Calculated properties

crystal & space group & case & functional & remark & result \\
\hline
(111)-oriented polar orthorhombic Hf0.5Zr0.5O2 (space group Pca2_1) between short-circuited (0001)-oriented ruthenium electrodes & - & 6 cation planes thick, ordered alloy, hcp Ru strained to fit the film, abrupt single-domain model, polarization counted from cubic fluorite, with W in place of the metal of the electrode's first plane at its top interface, polarized away from the top interface, at the interface that the polarization points away from & r2SCAN+rVV10 & not checked against measurements & surface density of contacts between the film's O and the electrode's W 15.5 per nm²; shortest O(film)–W(electrode) distance 2.02 Å; avg. contact length, film O to electrode W 2.15 Å; surface density of contacts between the film's Zr and the electrode's W 17.7 per nm²; shortest Zr(film)–W(electrode) distance 2.97 Å; avg. contact length, film Zr to electrode W 3.44 Å \\
bare monoclinic HfO2(001) & - & surface O atom (bonded to 2 Hf, and to Si of the adsorbate; 0.1 Å above the adsorbate-free surface's top heavy atom) beside reacted SiHMe3 (split into C3H9Si (on Hf and O) and H (on Hf)), coverage 0.95 per nm² & HSE06 ΔSCF on r2SCAN+rVV10 geometries & its lab check passed, but had no case like this; the surface is metastable, as it has a lower form; other products may be lower & O 1s core ionization energy (relative to the vacuum level of the surface with no adsorbate, calibrated using one experimental peak) 536.96 eV; ΔEB(O 1s) relative to the substrate line 0.91 eV \\
the gas-phase oxygen transfer Ir(Me-amd)(CO) + N2O → IrO(Me-amd)(CO) + N2 & - & Me-amd: N,N'-dimethylacetamidinate & r2SCAN-D4//ωB97X-D3(BJ) & the same calculation in ωB97M-V missed its lab check on activation energies; strong spin-orbit coupling is left out; a far lower saddle may exist & activation enthalpy at 298 K relative to the separated reactants on the triplet surface 30.0 kJ/mol \\
amorphous 2:3:1 indium-gallium-zinc oxide & - & Ga atom (bonded to 4 O at 1.80 to 1.86 Å) (the lower in coupling of 2 such), melt-quench model no. 7, without defects & r2SCAN & such values missed their lab check; a learned potential made the glass & ⁷¹Ga QCC (C_Q) -8.9 MHz; quadrupolar asymmetry parameter ηQ 0.49 \\
gaseous GeCl2(NMe2)2 & - & name: dichlorobis(dimethylamino)germane & G0W0@ωB97X-D3(BJ)//ωB97X-D3(BJ) & - & binding energy of occupied level 13, counted from the highest, with levels of like energy grouped 15.9 eV; binding energy of occupied level 14, counted from the highest, with levels of like energy grouped 16.4 eV; binding energy of occupied level 15, counted from the highest, with levels of like energy grouped 17.8 eV \\
the reaction Ru(PhEt)(chd)* → Ru(cyclo[C(CHCH3)CHCHCHCHCH])(chd)* + H* on Ru(10-11) & - & PhEt: ethylbenzene, chd: 1,3-cyclohexadiene & optB88-vdW//rev-vdW-DF2 & the same calculation in rev-vdW-DF2 missed its lab check; an adsorbed state has a lower form, perhaps behind a barrier & activation energy (Ea) relative to the adsorbed reactant state 0.60 eV \\
cubic Sc2O3 & Ia-3 & Mo on Sc's site, on the 8a site with 6 O neighbours at a mean 2.12 Å & r2SCAN & the spin is unsure & no. of unpaired e⁻ (charge -2) 1 \\
freestanding Hf0.5Zr0.5O2 membrane with (001) faces and 6 cation layers, derived from the polar oIII polymorph (Pca2_1) & - & polar axis c, Hf and Zr in alternate planes, 1×2 cell, with 2 × (OH⁻ added on the positive face and H⁺ added on the negative face), doped with 1 Ce for Hf per 53 Å² cell, dopants in the outermost cation layer at the polarization's positive face & r2SCAN on r2SCAN+rVV10 geometries & not checked against measurements & solution energy per cerium atom from fluorite CeO2, releasing monoclinic HfO2 -0.299 eV per Ce \\
α-quartz germanium(IV) oxide & - & Ge-site Hf, charge +1, spin 1/2, about C1 symmetry, nucleus: Ge with 4 O at 1.72 to 1.74 Å, 4.33 Å from the atom with the most spin & PBEsol on HSE06 geometries & the sign means little, as η is near 1 & germanium-73 quadrupole coupling constant (QCC) -8.48 MHz \\
A-lanthanum sesquioxide & - & Ge–N defect pair (Ge_{La}–N_{O}), charge +1, spin 1/2, on the O site with 4 La at a mean 2.39 Å, about C1 symmetry, nucleus: N with 1 Ge at 1.83 Å and 4 La at 2.61 to 3.26 Å, part of the defect and with the most spin & DD-PBE0 on HSE06 geometries & this charge is never the stable one & isotropic hyperfine parameter A_iso of ¹⁴N 22.9 MHz; ¹⁴N anisotropic hyperfine constant b (A∥ = a + 2b) 36.2 MHz; spin density integrated over the atom's Voronoi cell 0.824 electrons \\
HfAl3 & No. 139 & freestanding 2.35-nm-thick (112)-oriented thin film, Al3Ti-type (D0₂₂), slab of 10 atomic layers & PBEsol on rescaled r2SCAN geometries & - & density of states at the Fermi level 0.409 states/(eV atom) \\
β-Si3N4(0001) with 6.0 NH2/nm² and 6.0 NH/nm² & - & band of the scissor of NH2 bonded to Hf (2 modes per cell) at the reacting site after the step N-Hf(NH2)(NMe2)2* + NH3 → N-Hf(NH2)2(NMe2)* + HNMe2 (earlier: Hf(NMe2)4 binds at N-H and loses NMe2 as HNMe2, then NH3 replaces the grafted group's NMe2 with NH2, releasing HNMe2), cell area 1.5 nm² & PBEsol & not checked against measurements; another conformer than in r2SCAN+rVV10; the product may have lower forms; rough, from few k-points & infrared intensity per cell, sum of the two in-plane polarizations 47 km/mol \\
clean α-Al2O3(0001) slab & - & surface Al atom (bonded to 3 O, and to F of the adsorbate; 0.4 Å above the adsorbate-free surface's top heavy atom) beside intact adsorbed SiF2, adsorption density 0.73 nm⁻² & r2SCAN ΔSCF on r2SCAN+rVV10 geometries & its lab check passed, but had no case like this; partly dissociated, with a bond stretched by over 18%; at best metastable, as a reacted form is lower & ΔEB(Al 2p3/2) relative to the substrate line 0.72 eV; Al 2p3/2 BE shift from the substrate line (initial-state part only) 0.22 eV; final-state contribution to the Al 2p3/2 core-level shift relative to the substrate peak 0.50 eV \\
α-cristobalite SiO2(101) with a single-silanol surface concentration of 4.9 × 10¹⁴ cm⁻² & - & reaction O-Si(OH)(OEt)2* + H2O → O-Si(OH)2(OEt)* + EtOH (co-reactant's ligand exchange; following O-H* + Si(OEt)4 → O-Si(OEt)3* + EtOH and then O-Si(OEt)3* + H2O → O-Si(OH)(OEt)2* + EtOH; the grafted Si is bonded to one O of the surface), 1.63 nm² supercell & HSE06-D3(BJ)//r2SCAN+rVV10 & not checked against measurements & initial-state adsorption energy ΔE_ads (negative if energetically favourable) -0.75 eV; net energy change from isolated reactants to isolated products 0.28 eV; E_rxn at the preferred site among those considered (non-interacting reactants to non-interacting products) 0.13 eV; ΔE (separated reactants → adsorbed products, before desorption) -0.70 eV; desorption energy E_des of the gaseous product 0.98 eV \\
S adatom on bare AlN(10-10) & - & - & r2SCAN+rVV10 & not checked against measurements & energy of adsorption from the free atom (negative for stable adsorption) -3.579 eV \\
Ni-decorated Σ5(001) twist GB in fcc-Rh & - & substitutional solute on the Rh site, 1.38 atoms nm⁻² & r2SCAN & - & minimum Ni-Rh distance 2.62 Å; Bader-analysis charge state of the nickel solute (negative = electrons gained) 0.23 e; segregation-induced normal expansion of the grain boundary, relative to the undecorated boundary -0.03 Å \\
hydroxylated anatase TiO2(001) surface (4.7 terminal OH/nm²) & - & C atom (bonded to 3 H and C) of intact adsorbed butanal, adsorption density 0.78 nm⁻² & r2SCAN+rVV10 & the real surface's full reconstruction is left out; at best metastable, as a reacted form is lower; a bond of the surface opens & bond distance R(C–H) 1.09 Å; d_C-C 1.52 Å; height along the surface normal, measured from the adsorbate-free slab's topmost heavy atom 2.6 Å \\
amorphous GaZnO_x (Ga/Zn = 1/5) & - & O atom (bonded to 4 Zn; 3.45 Å from the defect) at interstitial H (charge -1; as a hydroxyl; nearest metals Zn at 2.4 Å, Zn at 2.5 Å, Zn at 2.6 Å, Zn at 2.6 Å and Zn at 2.8 Å) & LAK on r2SCAN geometries & such values missed their lab check; a learned potential made the glass; it may ionize in a larger cell; metals trap two of the electrons, and in HSE06 such forms are almost never as stable as charge +1; includes a lasting rearrangement of the glass & ¹⁷O C_Q -2.35 MHz \\
HfO2 with an interfacial layer of SiO2 on Si0.75Ge0.25(001) strained to match silicon & - & Si atom (bonded to 3 Si at 2.35 to 2.41 Å; 2.2 Å from the defect's centre; 7.3 Å into the Si0.75Ge0.25 from the Si0.75Ge0.25/SiO2 interface at the channel's lower face) at a Si vacancy (charge -1; spin moment 1 μB; 7.3 Å into the Si0.75Ge0.25 from the Si0.75Ge0.25/SiO2 interface at the channel's upper face) in a stack & PBEsol ΔSCF on HSE06 geometries & atoms' shifts narrowly missed their lab check; one small model of the interface; the alloy is an ordered stand-in; includes a move of the unpaired electrons, which photoemission may not show; the frozen core made Si's shifts 12% too large in test molecules & ΔEB^final(Si 2p), screening term only, vs. the same atom without the defect -0.50 eV \\
the reaction [CH3][N]1[SiH2]2[N]([CH3])[C]12[CH3]* → cyclo[C(CH3)N(CH3)SiH2N(CH3)]* on Ni/Si-terminated NiSi(010) (axes b < a < c) & - & - & harmonic transition-state theory on RPBE//rev-vdW-DF2 & a bond is so stretched that an adsorbate may be little more than its pieces; further bonds break past the saddle & base-10 logarithm of the forward reaction rate constant in s⁻¹ at 200 °C 8.8; base-10 logarithm of the forward reaction rate constant in s⁻¹ at 300 °C 9.6; base-10 logarithm of the forward reaction rate constant in s⁻¹ at 400 °C 10.2 \\
bixbyite diindium trioxide & - & W–vacancy defect pair (W_{In}–v_{In}), charge +1, spin 1/2, on the In site with 6 O at a mean 2.18 Å and the In site with 6 O at a mean 2.19 Å, about C1 symmetry, nucleus: In with 6 O at 2.13 to 2.22 Å, 4.15 Å from the atom with the most spin & HSE06 & this charge is never the stable one; the isotropic part lacks core polarization & Fermi contact hyperfine parameter a of ¹¹⁵In -17.6 MHz; axial hyperfine parameter b for indium-115 (with A∥ = a + 2b) 0.71 MHz \\
dissociation of adsorbed CH3OH into adsorbed CH2OH and H on O-precovered Mo(110) (10.7 O atoms per nm²) & - & surface cell area 1.12 nm² & harmonic transition-state theory on rev-vdW-DF2 & this method missed its lab check on clean surfaces' barriers; the layer rearranges into a lower form than its reference; the layer has a lower arrangement that the search missed & common logarithm of the rate constant of the back reaction in s⁻¹ per site, at 300 °C and unit coverages 4.2 \\
the reaction Ir(EtCp)(chd)* → Ir(cyclo[CH2CHCHCHCHCH])(EtCp)* + H* on Ir(100) & - & chd: 1,3-cyclohexadiene & harmonic transition-state theory on r2SCAN+rVV10//rev-vdW-DF2 & the same calculation in rev-vdW-DF2 missed its lab check on barriers; an adsorbed state has a lower form, perhaps behind a barrier & base-10 logarithm of the forward reaction rate constant in s⁻¹ at 200 °C 6.7; base-10 logarithm of the forward reaction rate constant in s⁻¹ at 300 °C 7.8; base-10 logarithm of the forward reaction rate constant in s⁻¹ at 400 °C 8.5 \\
baddeleyite (zirconium(IV) oxide) & - & O-site C, O site surrounded by 3 Zr atoms averaging 2.09 Å away, m_tot(q = +5) = 1 μB, m_tot(q = +4) = 0 μB, q = +5 not in its ground-state configuration & HISS & it has rearranged away from the named sites; one charge is never the lowest (negative U); such values missed their lab check & Eem for electron capture at q = +5 (vertical, if radiative) 2.31 eV \\
interstitial Cu near the interface of amorphous HfO2 on amorphous In3GaZn2O8 & - & 0.5 Å into the amorphous In3GaZn2O8 from interface 2, bonded to 4 O + 1 Zn at charge +3, bonded to 2 O + 1 Zn at charge +1 & HSE06 & one site in one model; the glass itself may hold the carrier; includes a wider rearrangement of the stack; not converged with the cell's size & vertical defect level above the valence band edge of amorphous In3GaZn2O8, charge state +3 to +2 1.63 eV; ionic relaxation energy in charge state +2 after a vertical transition from charge state +3 1.12 eV; total mass-weighted displacement, +3/+2 2.9 amu^½ Å \\
divanadium nitride & No. 162 & vanadium-site Zr & RPBE on r2SCAN geometries & not checked against measurements & defect formation energy of dissolved Zr, chemical potentials fixed by bulk Zr and bulk V 0.50 eV \\
monoclinic (P21/c) HfO2 with Sc on 3.12% of the cation sites and V on 3.12% of the cation sites & - & stress-free, one quasi-random Hf30ScVO64 cell & r2SCAN+rVV10 & not checked against measurements & total energy difference with respect to the polar Pca2_1 polymorph -42.2 meV per formula unit \\
cobalt disilicide(597) & - & CaF₂ structure, non-reconstructed, cut off-axis from (111), complete Si–Co–Si sandwich atop each terrace, step-edge termination of minimum PBEsol energy midway between the Si-rich and Co-rich limits, fewest neighbors on Si (5), 1 more Si per edge repeat than bulk and terraces account for & r2SCAN+rVV10 on rescaled PBEsol geometries & not checked against measurements & γ_surf (chemical potentials midway between the pure elements' limits) 2.2 J/m² \\
RhAl & Pm-3m & W migration by the vacancy mechanism, on Al's site, paired with a vacancy of Al & PBEsol on r2SCAN geometries & the same calculation in r2SCAN missed its lab check & extrinsic diffusion activation energy (fixed vacancy concentration) 3.27 eV \\
Si3H8* → SiH3SiHSiH3* + H* on Ni-precovered, Si-terminated NiSi2(111) (15.6 Ni/nm²) & - & surface cell area 1.15 nm² & optB88-vdW//rev-vdW-DF2 & the same calculation in rev-vdW-DF2 missed its lab check on clean surfaces' barriers; the surface itself rearranges; an adsorbate has partly split; an adsorbed state may be short-lived; the barrier may be far too high, as the path may not begin at the reactant's lowest pose; the top lies below the separated reactants or products & Ea of the reverse step, with the products adsorbed apart as the reference -0.24 eV \\
a free-standing (001) film of 6 cation layers cut from antipolar orthorhombic (Pbca) Hf0.5Zr0.5O2 & - & indexed on a 10.0 × 5.2 × 5.1 Å cell, Hf and Zr in alternate planes, bare, doped with 2 N for O and 1 O vacancy per 53 Å² cell, dopants in the outermost cation layer & r2SCAN+rVV10 & not checked against measurements; includes a lasting rearrangement of the host & nitrogen doping energy ΔE for film + NH3 → doped film + H2O 2.599 eV per N; doping-induced change in the vacuum level difference (dopant-side surface minus opposite surface) 0.29 eV \\
two MoSSe layers sliding from AbA BcB to AbA CaC stacking, the top one Se-Mo-S and the bottom one S-Mo-Se from below & - & out-of-plane pressure of 4 GPa, stacking labeled bottom to top, anions in uppercase & rev-vdW-DF2 & the same calculation in r2SCAN+rVV10 missed its lab check; sensitive to the choice of valence shells & shear domain wall width (Frenkel-Kontorova model) 2.46 nm \\